| Crystal | Space group | Method | Remark | Result |
|---|---|---|---|---|
| Nb2AlC MAX phase | - | DFT-PBEsol | - | volume 14.3 A^3/atom |
| monoclinic Ga2Al2As3Sb | C2 | DFT (LDA) | without LO-TO splitting | highest phonon wavenumber at q = 0 (without LO–TO splitting) 357 cm⁻¹ |